Calculated properties

We ran DFT-r2SCAN on MoInO in No. 147 and found that its calculated density is 7.20 g/cc, its formation energy with respect to competing phases is 87 meV/atom, its atomisation energy per atom is 4.62 eV/atom and its Fermi-level density of states is 0.22 per eV per atom.